DFT results

[r²SCAN+rVV10] monoclinic AgFeSb6 [C2/m, monoclinic]: energy of formation = 0.1 eV/atom
[DFT (r2SCAN)] cubic B12KNp [Fm-3m, cubic]: energy of formation = -0.4 eV/atom